Calculated properties

According to HSE06 ΔSCF on r²SCAN+rVV10 geometries, a surface Si atom (bonded to F and 2 Si, and to C of the adsorbate; 1.4 Å below the adsorbate-free surface's top heavy atom) beside reacted HCOOH (inserted into a surface Si-Si bond) on F-covered Si(100)-p(2×1) with all dimers doubly occupied (one F per dimer Si) (coverage 0.85 per nm²) (remark: other products may be lower) has a Si 2p3/2 BE (vs. E_vac of the adsorbate-free surface, one-point calibration to experiment) of 107.09 eV and a ΔEB(Si 2p3/2) relative to the substrate line of 1.37 eV. At the RPBE ΔSCF on r²SCAN+rVV10 geometries level, a surface Si atom (bonded to 3 Co and 3 Si, and to C of the adsorbate; level with the adsorbate-free surface's top heavy atom; one of 2 alike) beside reacted InMe3 (split into CH3In (on Co and Si), CH3 (on Co and Si) and CH3 (on Si)) on clean CoSi2(111) surface with Si–Co–Si trilayer termination (coverage 0.91 per nm²) (remark: its lab check passed, but had no case like this; other products may be lower) shows an EB(Si 2p3/2) (EF = 0, calibrated to one experimental line) of 99.18 eV and a ΔEB(Si 2p3/2) relative to the substrate line of -0.32 eV. According to r²SCAN ΔSCF on r²SCAN+rVV10 geometries, a surface Si atom (bonded to 3 N, and to Cl of the adsorbate; 0.4 Å below the adsorbate-free surface's top heavy atom) beside intact adsorbed SiHCl3 on bare β-Si3N4(0001) (coverage 0.67 per nm²) (remark: its lab check passed, but had no case like this; the surface is metastable, as it has a lower form; at best metastable, as a reacted form is lower) has a Si 2p3/2 BE (vs. E_vac of the adsorbate-free surface, one-point calibration to experiment) of 108.34 eV, a ΔEB(Si 2p3/2) relative to the substrate line of 1.53 eV, a Si 2p3/2 CLS in the initial-state approximation, relative to the substrate peak of 1.61 eV and a core-hole screening contribution to the Si 2p3/2 BE shift relative to the substrate signal of -0.08 eV. At the HSE06 ΔSCF on r²SCAN+rVV10 geometries level, a surface Si atom (bonded to O and 2 C; 1.4 Å below the adsorbate-free surface's top heavy atom) beside reacted atomic H (turned into CH4 (with CH3 from the slab, with no bond to the surface)) on silylated SiO2 (α-cristobalite, (101) face) with 2.4 –OSi(CH₃)₃ and 2.4 residual OH per nm² (coverage 0.61 per nm²) (remark: its lab check passed, but had no case like this; one of several forms of this termination; other products may be lower) shows a Si 2p3/2 BE (vs. E_vac of the adsorbate-free surface, one-point calibration to experiment) of 106.15 eV and a ΔEB(Si 2p3/2) relative to the substrate line of -1.72 eV. At the r²SCAN ΔSCF on r²SCAN+rVV10 geometries level, a Si atom (in Cl3Si; bonded to 3 Cl, and to Pt of the surface) of the adsorbed product of the step SiCl4 → SiCl3* + Cl* on bare Pt(111) (coverage 0.94 per nm²) (remark: its lab check passed, but had no case like this; the program warned about the relaxation's electronic state; the product may have lower forms) shows an EB(Si 2p3/2) (EF = 0, calibrated to one experimental line) of 101.42 eV. At the PBEsol ΔSCF on r²SCAN+rVV10 geometries level, a surface Si atom (bonded to 3 Ge, and to C of the adsorbate; 0.4 Å below the adsorbate-free surface's top heavy atom) beside reacted ZnEt2 (split into C2H5Zn (on Ge) and C2H5 (on Si)) on bare Si0.5Ge0.5(100), with buckled dimers (p(2×2)) (coverage 0.82 per nm²) (remark: its lab check passed, but had no case like this; one random arrangement of the alloy; other products may be lower) shows a Si 2p3/2 BE (vs. E_vac of the adsorbate-free surface, one-point calibration to experiment) of 104.36 eV and a ΔEB(Si 2p3/2) relative to the substrate line of 0.07 eV. At the r²SCAN ΔSCF on r²SCAN+rVV10 geometries level, a Si atom (bonded to 4 O, and to O of the surface) of intact adsorbed Si(OEt)4 on pristine MgO (100) facet (coverage 0.71 per nm²) (remark: its lab check passed, but had no case like this) shows a Si 2p3/2 BE (vs. E_vac of the adsorbate-free surface, one-point calibration to experiment) of 107.12 eV. According to RPBE ΔSCF on r²SCAN+rVV10 geometries, a Si atom (bonded to N and 3 C) of intact adsorbed trimethyl(pyrrolidino)silane on adsorbate-free W(110) (coverage 0.88 per nm²) (remark: its lab check passed, but had no case like this; the hole is probably overscreened in this small cell) has an EB(Si 2p3/2) (EF = 0, calibrated to one experimental line) of 101.24 eV. At the r²SCAN ΔSCF on r²SCAN+rVV10 geometries level, a Si atom (in ClH2Si; bonded to 2 H and Cl, and to Au of the surface) of the adsorbed product of the step SiH2Cl2 → SiH2Cl* + Cl* on bare Au(111) (coverage 0.86 per nm²) (remark: its lab check passed, but had no case like this; the real surface's full reconstruction is left out; the product may have lower forms) shows an EB(Si 2p3/2) (EF = 0, calibrated to one experimental line) of 100.05 eV. At the r²SCAN ΔSCF on r²SCAN+rVV10 geometries level, a Si atom (bonded to 2 H, and to 2 Ni and Si of the surface) of intact adsorbed SiH2 on clean NiSi(010) slab (Miller indices referred to the Pnma cell with b shortest) (coverage 0.89 per nm²) (remark: its lab check passed, but had no case like this; the thin slab distorts; the surface is metastable, as it has a lower form; at best metastable, as a reacted form is lower; a bond of the surface opens) shows an EB(Si 2p3/2) (EF = 0, calibrated to one experimental line) of 99.28 eV, a ΔEB(Si 2p3/2) relative to the substrate line of -0.28 eV, a Si 2p3/2 CLS in the initial-state approximation, relative to the substrate peak of -0.57 eV and a core-hole screening contribution to the Si 2p3/2 BE shift relative to the substrate signal of 0.29 eV. According to PBEsol ΔSCF on r²SCAN+rVV10 geometries, a Si atom (bonded to 3 H and N) of intact adsorbed SiH3(NEt2) on non-crystalline HfO2 carrying 6.7 OH per nm² of surface (coverage 0.84 per nm²) (remark: its lab check passed, but had no case like this; one small patch, and a learned potential made the glass) has a Si 2p3/2 BE (vs. E_vac of the adsorbate-free surface, one-point calibration to experiment) of 105.59 eV. At the RPBE ΔSCF on r²SCAN+rVV10 geometries level, a Si atom (bonded to 3 H, and to 3 Ru of the surface) of intact adsorbed SiH2 on H-covered Ru(0001) (θ = 1 ML, fcc sites) (coverage 0.99 per nm²) (remark: its lab check passed, but had no case like this; a bond of the surface opens) shows an EB(Si 2p3/2) (EF = 0, calibrated to one experimental line) of 99.62 eV. According to HSE06 ΔSCF on r²SCAN+rVV10 geometries, a Si atom (in H8NSi3; bonded to 2 H and N, and to O of the surface; Si-N 1.76 Å, Si-surface O 1.69 Å) of reacted trisilylamine (split into H8NSi3 (on O and Zn) and H (on Zn)) on hydroxyl-terminated wurtzite ZnO(0001) with bridging OH at a surface density of 5.6 nm⁻² (coverage 0.92 per nm²) (remark: its lab check passed, but had no case like this; the slab has an unscreened polarization field; the slab's own field lowers the top's lines by roughly 0.2 eV against the substrate's; other products may be lower) has a Si 2p3/2 BE (vs. E_vac of the adsorbate-free surface, one-point calibration to experiment) of 105.01 eV. At the r²SCAN ΔSCF on r²SCAN+rVV10 geometries level, a Si atom (in Cl5Si2; bonded to 3 Cl and Si) of the adsorbed product of the step O-H* + Si2Cl6 → O-Si(SiCl3)Cl2* + HCl (SiCl3 = trichlorosilyl) on hydroxylated β-Ga2O3(010), with 5.8 terminal OH and 5.8 bridging OH per nm² (coverage 0.73 per nm²) (remark: its lab check passed, but had no case like this; the product may have lower forms) shows a Si 2p3/2 BE (vs. E_vac of the adsorbate-free surface, one-point calibration to experiment) of 107.63 eV. At the r²SCAN ΔSCF on r²SCAN+rVV10 geometries level, a Si atom (in Cl2HSi; bonded to H and 2 Cl, and to N of the surface) of reacted SiHCl3 (split into Cl2HSi (on Al and N) and Cl (on Al)) on pristine AlN (10-10) facet (coverage 1.08 per nm²) (remark: its lab check passed, but had no case like this; other products may be lower) shows a Si 2p3/2 BE (vs. E_vac of the adsorbate-free surface, one-point calibration to experiment) of 107.55 eV. According to RPBE ΔSCF on r²SCAN+rVV10 geometries, a Si atom (in SiH; bonded to H, and to 3 Pd of the surface) of reacted SiH2I2 (split into SiH (on Pd), H (on Pd) and 2 × I (on Pd)) on adsorbate-free Pd(111) (coverage 0.95 per nm²) (remark: its lab check passed, but had no case like this; other products may be lower) has an EB(Si 2p3/2) (EF = 0, calibrated to one experimental line) of 99.49 eV. According to r²SCAN ΔSCF on r²SCAN+rVV10 geometries, a Si atom (in a molecule with no bond to the surface; bonded to N and 3 C) of intact adsorbed trimethyl(pyrrolidino)silane on hydroxylated α-Al2O3(0001), with 15.3 bridging OH per nm² (coverage 0.73 per nm²) (remark: its lab check passed, but had no case like this) has a Si 2p3/2 BE (vs. E_vac of the adsorbate-free surface, one-point calibration to experiment) of 105.08 eV. At the PBEsol ΔSCF on r²SCAN+rVV10 geometries level, a Si atom (bonded to N and 3 C) of intact adsorbed SiMe3(NMe2) on bare anatase TiO2(101) (coverage 0.86 per nm²) (remark: its lab check passed, but had no case like this) shows a Si 2p3/2 BE (vs. E_vac of the adsorbate-free surface, one-point calibration to experiment) of 106.08 eV. At the r²SCAN ΔSCF on r²SCAN+rVV10 geometries level, a Si atom (in Cl5Si2; bonded to 2 Cl and Si, and to P of the surface) of reacted Si2Cl6 (split into Cl5Si2 (on P) and Cl (on In)) on pristine InP (110) facet (coverage 0.68 per nm²) (remark: its lab check passed, but had no case like this; other products may be lower) shows a Si 2p3/2 BE (vs. E_vac of the adsorbate-free surface, one-point calibration to experiment) of 107.07 eV.